Simulation summary

At the rev-vdW-DF2//r2SCAN+rVV10 level, the etch step (*O)SiF2(CH3) + HCl(g) → *OH + SiClF2(CH3)(g) (HCl breaking the last Si-O back bond) on (101)-oriented α-cristobalite SiO2 with 4.9 single surface silanol groups per square nanometer (periodic slab with a lateral area of 1.63 nm²) (remark: not checked against measurements) shows an adsorption energy before reaction (negative if bound) of -0.33 eV, a reaction energy (from the separated reactants to the separated products) of 0.42 eV, a reaction energy (from the separated reactants to the adsorbed products, before desorption) of 0.10 eV and a desorption energy of the gaseous product of 0.32 eV.